monoclinic SrWN$_{3}$ [C2/m, no. 12] by r2SCAN with spin–orbit coupling -> spin splitting of the valence band 0.00 meV, linear spin-splitting coefficient for holes 0.00 eV Å, CB spin splitting 0.00 meV, CB spin-splitting coefficient α 0.00 eV Å
rhombohedral PbLa$_{3}$O$_{6}$ [R-3, no. 148] by r2SCAN with spin–orbit coupling -> spin splitting of the valence band 0.00 meV, linear spin-splitting coefficient for holes 0.00 eV Å, CB spin splitting 0.00 meV, CB spin-splitting coefficient α 0.00 eV Å
Ir4Ge5 [P-4c2] by r2SCAN with spin–orbit coupling -> spin splitting of the valence band 8 meV, CB spin splitting 0.00 meV, CB spin-splitting coefficient α 0.13 eV Å
monoclinic BaAs$_{2}$Se$_{4}$ [Cc, no. 9] by r2SCAN with spin–orbit coupling -> spin splitting of the valence band 6 meV, linear spin-splitting coefficient for holes 0.12 eV Å, CB spin splitting 6 meV, CB spin-splitting coefficient α 0.11 eV Å